DFT results

| compound | space group | case | theory | remark | result |
|---|---|---|---|---|---|
| Na2LiSbS4 | I-4 | I-4 order with 33% unlike pairs | PBEsol | - | calculated density 2.807 g/cm^3; mean nearest-neighbour distance 2.478 angstrom; a 6.789 angstrom; c 23.33 angstrom |
| Ba2PbTe3 | P-3m1 | - | r²SCAN0 | - | computed band-gap energy 3.14 eV |
| C$_{3}$H$_{6}$CrN$_{2}$O$_{6}$ | P2$_{1}$/m, #11 | - | r²SCAN+rVV10 | - | heat of formation -0.50 eV per atom |
| PdCuAu$_{6}$ | I4/mmm, #139 | - | r2SCAN | doubtful: it includes the strain energy of another functional's geometry | heat of formation -0.03 eV per atom |
| FeNi$_{9}$Pd$_{2}$ | P4/mmm, #123 | - | PET-OMat-S (machine-learned potential) | - | cell volume per atom 11.7 Å³/atom |
| Pd$_{8}$Zn$_{2}$Sb | C2/m, #12 | - | PET-OMat-S (machine-learned potential) | - | cell volume per atom 15.6 Å³/atom |
| Sr2ScNbO6 | C2/m | - | HSE06 | - | computed band-gap energy 4.55 eV |
| Ti$_{2}$CdI$_{4}$ | C2/m, #12 | - | r2SCAN | doubtful: the gap is so narrow that the bands may be crossed or inverted | computed lowest direct band-gap energy E$_{dir}$ 0.209 eV |
| B19 TiPd | - | under uniaxial strain of +1% in the [001] direction | SOGGA | - | computed band-gap energy 0.00 eV |
| Cu$_{2}$HfP$_{2}$ | P$\bar{3}$m1, #164 | -1.5% equibiaxial strain in (0001) | TM | - | electronic density of states near the Fermi level (within about 0.2 eV) 0.134 states/eV per atom; total energy per atom referenced to zero strain 6.600 meV atom⁻¹; average in-plane stress (σ$_{xx}$ + σ$_{yy}$)/2 (tensile > 0) -4.499 GPa |
| KB2SbO6 | R-3 | - | SevenNet-0 (machine-learned potential) | - | C$_{44}$ 15.92 GPa; Poisson's ratio (Voigt–Reuss–Hill average) 0.246; polycrystalline longitudinal elastic wave velocity v$_{l}$ 5.112 km s⁻¹; transverse acoustic velocity v$_{T}$ in polycrystalline form 2.967 km s⁻¹; Debye temperature from elastic constants 416.1 K |
| Mn2IrRh2PtAl2 | P-4m2 | - | r2SCAN | - | calculated density 11.36 g/cm^3; mean nearest-neighbour distance 2.608 angstrom; a 4.277 angstrom; c 6.049 angstrom; mean Rh-site bond distance (CN = 8) 2.619 angstrom |
| ordered Hf$_{0.6}$Ti$_{0.4}$Se$_{1.8}$Te$_{0.2}$ | P3m1, #156 | - | rev-vdW-DF2 | - | cell volume per atom 24.1 Å³/atom |
| ordered In$_{0.25}$Ga$_{0.25}$Al$_{0.5}$P$_{0.5}$Sb$_{0.25}$As$_{0.25}$ | Cm, #8 | - | r2SCAN | - | minimum first-shell coordination distance d$_{min}$ of Ga 2.448 angstrom; longest Ga–X distance (X = first-shell neighbor) 2.584 angstrom |
| TeO$_{2}$Cl$_{2}$ | Fdd2, #43 | - | r²SCAN+D3(BJ) | - | cell volume per atom 24.1 Å³/atom |
| BaAu$_{3}$Cu$_{2}$ | P6/mmm, #191 | in the BaPt$_{3}$Cu$_{2}$ lattice | r2SCAN | - | mean nearest-neighbour distance 2.696 angstrom; mean Au-site bond distance (CN = 8) 2.678 angstrom |
| cadmium carbodiimide (CdCN$_{2}$) | I$\bar{4}$2d, #122 | - | HSE06@PBE | - | computed band-gap energy 3.74 eV |
| Cu$_{2}$GaFeO$_{4}$ | P$\bar{6}$m2, #187 | - | MACE-MPA-0 (machine-learned potential) | - | cell volume per atom 11.7 Å³/atom |
| Ta$_{6}$MoCo$_{5}$ | Immm, #71 | - | PBEsol | not the ground state | cell volume per atom 14.4 Å³/atom |
| indium monoantimonide (InSb) | - | - | PBEsol | - | energy per atom referenced to the C2/m structure -144.0 meV atom⁻¹ |
| CrFe$_{2}$Co | I$\bar{4}$m2, #119 | - | PBEsol | doubtful | net magnetization 0.32 μB/atom |
| Ni$_{2}$Pd$_{2}$Au$_{3}$In$_{2}$ | P$\bar{1}$, #2 | ordered P$\bar{1}$ structure with 57% unlike-atom pairs | MACE-MPA-0 (machine-learned potential) | - | relative energy vs. Cm ordering -7.718 meV atom⁻¹ |
| tetragonal Cs2S4U | #139 | - | GAM | - | lowest q = 0 optical phonon frequency ν$_{opt}$ (minus sign if imaginary) 47.75 cm-1 |
| Rh$_{5}$Pt$_{4}$ | I4/mmm, #139 | under uniaxial strain of +0.75% in the [110] direction | r2SCAN | - | cell volume per atom 14.5 Å³/atom |
| V3Ta5 | P4/mmm | - | BLYP | - | electronic density of states near the Fermi level (within about 0.2 eV) 1.613 states/eV per atom |
| ordered ScAs$_{0.5}$Sb$_{0.5}$ | R$\bar{3}$m, #166 | - | r2SCAN | - | electronic density of states near the Fermi level (within about 0.2 eV) 0.152 states/eV per atom; mean carrier speed at the Fermi energy 6.665 10⁵ m/s; Voigt–Reuss–Hill shear modulus 48.58 GPa; VRH Young's modulus 121.2 GPa; energy per atom referenced to the P63/mmc structure 10.71 meV atom⁻¹; Poisson's ratio (Voigt–Reuss–Hill average) 0.247 |
| chromium titanium aluminium carbide (TiCr$_{2}$AlC$_{2}$) | P6$_{3}$/mmc, #194 | under uniaxial strain of -2% in the [0001] direction | HISS | - | computed band-gap energy 0.00 eV |
| ordered In$_{0.8}$Al$_{0.2}$Sb | R$\bar{3}$m, #166 | - | PET-MAD-S 1.6 (machine-learned potential) | - | cell volume per atom 27.1 Å³/atom |
| SrAgO$_{2}$ | P4/mmm, #123 | - | SevenNet-l3i5 (machine-learned potential) | - | cell volume per atom 15.5 Å³/atom |
| Au$_{2}$HgSiS$_{3}$Se | Cm, #8 | in the Ag$_{2}$HgSiS$_{3}$Se lattice | GW (G0W0 from PBE) | - | computed band-gap energy 0.95 eV |
| Mn3Fe3PtCo | P4mm | +1.5% biaxial strain in the (001) plane | BEEF-vdW | doubtful | electronic density of states near the Fermi level (within about 0.2 eV) 1.168 states/eV per atom; spin polarization around the Fermi energy 1.39 %; max. atomic spin moment m$_{s}$ 2.178 μB |
| VZnHgGa | Pmmm | - | vdW-DF-cx | - | electronic density of states near the Fermi level (within about 0.4 eV) 0.617 states/eV per atom |